First-principles data

According to DFT-PBE, the (111) Al3Ni surface (Pm-3m) (6.7 Å thick) has a mean distance to the nearest neighbour of 2.637 Å, a distance between the film's outermost nuclei of 4.594 Å and a shortest distance between two atoms of 2.563 Å.
According to DFT (LDA), the (010) ordered Mg0.5Zn0.5O surface (Cmmm) (15.4 Å thick) has a mean distance to the nearest neighbour of 1.905 Å, a distance between the film's outermost nuclei of 14.51 Å and a shortest distance between two atoms of 1.873 Å.